PET-OMat-S (machine-learned potential) run on triclinic Sn2TiS2SeTe3 (#1) (remark: doubtful: it includes the strain energy of another functional's geometry) finished: ΔE_mix vs. R3 Ti3S2SeTe3 and R3 Sn3S2SeTe3 = 7.542 meV per atom